ωB97X-D3(BJ) run on the reactant complex of the gas-phase protolysis Nb(NH2)2F3 + NH3 → Nb(NH2)3F2 + HF, singlet finished: Nb-F distance (bond that the reaction breaks) = 1.93 Å, Nb-F Mayer bond order (bond that the reaction breaks) = 0.82, H-N distance (bond that the reaction breaks) = 1.02 Å, H-N Mayer bond order (bond that the reaction breaks) = 0.96, Nb-N distance (bond that the reaction forms) = 2.38 Å, Nb-N Mayer bond order (bond that the reaction forms) = 0.36